Calculated properties

SF6/α-cristobalite SiO2(101) with 4.9 Si–CH3 nm⁻², coverage 0.61 per nm², intact
functional: r2SCAN+rVV10
remark: not checked against measurements
ΔE_ads (negative means binding): -0.22 eV